Crystal; Symmetry; Theory; DOS near E_F (about ±0.2 eV) [states/eV per atom]
A15 Nb3Si; Pm-3n; r²SCAN; 1.292